HSE predicts that Cd<sub>2</sub>Ga<sub>2</sub>O<sub>5</sub> in Pbca has a calculated band gap of 2.35 eV.

HSE gives Ho<sub>3</sub>Au<sub>3</sub>Sb<sub>4</sub> in I-43d (remark: 4f levels left out) a calculated band gap of 0.96 eV.

B3LYP gives Ba<sub>7</sub>MgW<sub>8</sub>O<sub>32</sub> in P1 (NSP calculation) a calculated band gap of 6.34 eV.

HSE predicts that Ga<sub>2</sub>SiSe in I-42d has a calculated band gap of 1.77 eV.

HSE06+D3 gives Ba2Bi2O2Te3 in C2/m a calculated band gap of 1.69 eV.

r2SCAN0 gives Ba11Sr4LuO16 in I4/mmm a calculated band gap of 0.00 eV.

HSE gives MgHgSi<sub>2</sub>P<sub>4</sub> in I-4 a calculated band gap of 2.19 eV.

HSE06+D3 gives BeAl<sub>2</sub>SiN<sub>4</sub> in I-42m a calculated band gap of 4.69 eV.

evGW0 predicts that GaAlN<sub>2</sub> in P3m1 has a calculated band gap of 4.92 eV.

rev-vdW-DF2 predicts that TaNbSe in P4/nmm has a calculated band gap of 0.00 eV.

QSGW predicts that calcite-type AlBO<sub>3</sub> in R-3c has a calculated band gap of 11.05 eV.

HSE gives IrN2 in P21/c a calculated band gap of 1.15 eV.